{"compound": "SnO2 (P42/mnm) with a substitutional tungsten concentration of 1.7×10²¹ cm⁻³ (6.25% of the tin positions)", "system": "periodically repeated neutral dopants, lattice constants fixed at the undoped r2SCAN values, no SOC", "method": "LAK on r2SCAN geometries", "remark": "not checked against measurements; dopant states pin the Fermi level, so the carrier count is an estimate", "mean energy of the lowest majority-spin W d level in the conduction band (above the valence band edge) [eV]": 3.16, "bottom of the lowest majority-spin W d level in the conduction band (above the valence band edge) [eV]": 3.10, "top of the lowest majority-spin W d level in the conduction band (above the valence band edge) [eV]": 3.22, "occupancy of the lowest majority-spin W d resonance in the conduction band [%]": 71, "share on W of the lowest majority-spin W d level in the conduction band [%]": 69}
{"compound": "SnO2 (P42/mnm) with W on 2.08% of the Sn sites (5.7×10²⁰ cm⁻³)", "system": "periodic array of neutral dopants, at the undoped r2SCAN lattice, no spin-orbit coupling", "method": "TASK on r2SCAN geometries", "remark": "not checked against measurements; dopant states pin the Fermi level, so the carrier count is an estimate", "mean energy of the lowest majority-spin W d level in the conduction band (above the valence band edge) [eV]": 3.42, "bottom of the lowest majority-spin W d level in the conduction band (above the valence band edge) [eV]": 3.42, "top of the lowest majority-spin W d level in the conduction band (above the valence band edge) [eV]": 3.43, "occupancy of the lowest majority-spin W d resonance in the conduction band [%]": 7.0, "share on W of the lowest majority-spin W d level in the conduction band [%]": 70}
{"compound": "tungsten-doped SnO2 (P42/mnm) with [W_Sn] = 8.6×10²⁰ cm⁻³ (3.12% of that sublattice)", "system": "periodically repeated neutral dopants, lattice constants fixed at the undoped r2SCAN values, no SOC", "method": "LAK on r2SCAN geometries", "remark": "not checked against measurements", "mean energy of the lowest majority-spin W d level in the conduction band (above the valence band edge) [eV]": 3.28, "bottom of the lowest majority-spin W d level in the conduction band (above the valence band edge) [eV]": 3.27, "top of the lowest majority-spin W d level in the conduction band (above the valence band edge) [eV]": 3.29, "occupancy of the lowest majority-spin W d resonance in the conduction band [%]": 4.0, "share on W of the lowest majority-spin W d level in the conduction band [%]": 70}
{"compound": "In2O3 (Ia-3) with W on 3.12% of the In sites (9.5×10²⁰ cm⁻³)", "system": "periodic array of neutral dopants, site beside 6 O, at the undoped r2SCAN lattice, site symmetry 2, no spin-orbit coupling", "method": "HSE06 on r2SCAN geometries", "remark": "not checked against measurements; another form is close in energy, and other methods may prefer it", "mean energy of the lowest majority-spin W d level in the conduction band (above the valence band edge) [eV]": 2.82, "bottom of the lowest majority-spin W d level in the conduction band (above the valence band edge) [eV]": 2.80, "top of the lowest majority-spin W d level in the conduction band (above the valence band edge) [eV]": 2.85, "occupancy of the lowest majority-spin W d resonance in the conduction band [%]": 100, "share on W of the lowest majority-spin W d level in the conduction band [%]": 72}